formula & symmetry & case & method & remark & result & measured \\
\hline
β-diniobium nitride & - & neutral vacant N site, N-rich & DFT (r2SCAN) & - & E_f 3.67 eV & - \\
BaScO3 & Pm-3m & - & DFT (r2SCAN) & - & maximum local magnetic moment 0.34 μ_B; magnetic polarization J 0.16 T; ferromagnetic stabilization energy relative to the lowest competing magnetic order 24 meV per magnetic atom & - \\
V5AlC2 & Immm & - & DFT (r2SCAN) & - & B0 224 GPa & - \\
orthorhombic HgBiCsTe3 & Cmcm & (130) surface plane & r²SCAN+rVV10 & - & specific surface energy 0.31 J m⁻² & - \\
monoclinic Ca5Si2N6 & C2/c & (112) surface plane & DFT (r2SCAN) & - & specific surface energy 1.23 J m⁻² & - \\
Sr2Zn2In & C2/c & (31-1) surface & DFT (r2SCAN) & - & WF 3.17 eV & - \\
orthorhombic CdHg2Te2S & Cmc21 & Ni in an interstitial position & r²SCAN+rVV10 & - & ΔV_rel(Ni_i) 5.9 Å³; change in total magnetic moment of the cell on adding one Ni atom 0.13 μ_B & - \\
ikunolite (Bi4S3) & R-3m & - & r²SCAN+rVV10 & - & ρ 7.76 g/cm3; energy relative to competing phases 42 meV atom⁻¹; energy of cohesion 3.06 eV per atom; DOS at the Fermi level 0.12 per eV per atom & density 7.97 g/cm³ (ikunolite, natural mineral, about 8% of S replaced by Se, X-ray cell) \\
cubic CrPrF6 & Fm-3m & - & r²SCAN+U & 4f levels left out & computed Eg (direct) 4.22 eV & - \\
monoclinic SnIn2ZnSb4 & Pc & - & r²SCAN+rVV10 & - & ρ 5.68 g/cm3; energy relative to competing phases 10 meV atom⁻¹; energy of cohesion 2.81 eV per atom; DOS at the Fermi level 0.00 per eV per atom & - \\
cubic V2TiO4 & Fd-3m & (110) surface plane & r²SCAN+U+rVV10 & - & specific surface energy 2.04 J m⁻² & - \\
orthorhombic BiCd2O6As & Cmc21 & - & DFT (r2SCAN) & - & B0 69 GPa & - \\
orthorhombic TiSc2N3 & Immm & - & DFT (r2SCAN) & - & total magnetic moment per atom 0.00 μB per atom & - \\
tetragonal SnHfY & P4/nmm & - & DFT-PBEsol & - & modulus of rigidity 38 GPa; E 99 GPa & - \\
hexagonal Pa3Ba5Te12 & P-62m & - & DFT (r2SCAN) & the magnetic order is undecided & maximum local magnetic moment 0.37 μ_B; magnetic polarization J 0.01 T; absolute spin polarisation at the Fermi level 100 %; ferromagnetic stabilization energy relative to the lowest competing magnetic order 0.0 meV per magnetic atom & - \\
rhombohedral Hf7Ca2O16 & R-3 & - & r²SCAN+rVV10 & - & modulus of rigidity 101 GPa; E 259 GPa & - \\
cubic Os4LaSb12 & Im-3 & - & r²SCAN+rVV10 & - & modulus of rigidity 63 GPa; E 161 GPa & - \\
tetragonal CoMo4Ta5 & P4/mmm & (110) surface plane & DFT (r2SCAN) & - & specific surface energy 2.83 J m⁻² & - \\
tetragonal HgZr & P4/mmm & (101) surface plane & r²SCAN+rVV10 & - & WF 4.31 eV & - \\
CaZn2(PO4)2 & P-1 & - & DFT (r2SCAN) & - & ρ 3.64 g/cm3; energy relative to competing phases -20 meV atom⁻¹; energy of cohesion 5.14 eV per atom & - \\
monoclinic In3Rh6Fe & P21/m & (100) surface plane & DFT (r2SCAN) & - & WF 4.27 eV & - \\
Zr3WN6 & Ia-3 & - & r²SCAN, harmonic & - & lowest zone-centre optical mode frequency calculated with r2SCAN (negative if imaginary) -122 cm-1; highest Γ-point phonon frequency without LO-TO splitting (r2SCAN) 799 cm-1; lowest cell-doubling phonon frequency (r2SCAN, negative if imaginary) -82 cm-1; softest unstable phonon frequency calculated with the r2SCAN functional (negative, or 0 if there is none) -122 cm-1; phonon cutoff frequency from r2SCAN 805 cm-1 & - \\
hexagonal Ir3Ca5O12 & P-62m & j: 0.2, double counting: following, bands: r2scan, kelvin: 600 & r²SCAN+DMFT at 600 K with J = 0.2 eV, paramagnetic & - & DMFT-calculated electronic gap of the paramagnet 0.0 eV; largest dynamically screened local magnetic moment along a single axis in the paramagnetic phase (DMFT) 0.48 μ_B; highest DMFT-calculated instantaneous local moment along the quantization axis 1.43 μ_B & - \\
tetragonal ordered BeTe0.0625Se0.4375S0.5 & I-42m & - & r²SCANh & - & computed bandgap 3.27 eV & - \\
Zr12Cu12O4S & F-43m & no spin & DFT (r2SCAN) & - & E_form -0.94 eV per atom & - \\
monoclinic germanium(IV) sulfide & P21/c & - & rev-vdW-DF2 & - & total magnetic moment per atom 0.00 μB per atom & - \\
monoclinic Sc2GeTe4 & C2/m & - & hybrid DFT (HSE06) & - & computed bandgap 1.44 eV & - \\
hexagonal ordered Ta0.5Nb0.5C & P63/mmc & - & DFT (r2SCAN) & - & E_form -0.69 eV per atom & - \\
tetragonal IrFeTi2Sb2 & I-42d & - & DFT (r2SCAN) & - & ρ 8.77 g/cm3; energy relative to competing phases 28 meV atom⁻¹; energy of cohesion 5.00 eV per atom; DOS at the Fermi level 0.36 per eV per atom & - \\
orthorhombic MoSn8Pb27Te36 & Pmm2 & - & r²SCAN+rVV10 & the magnetic order is undecided & total magnetic moment per atom 0.06 μB per atom & - \\
orthorhombic MnZnGeO4 & Pnma & - & r²SCAN+U & - & modulus of rigidity 48 GPa; E 127 GPa & - \\
rhombohedral GaNi2Zr2Sb & R3m & - & r²SCAN+rVV10 & - & atomic volume 17.8 Å^3/atom & - \\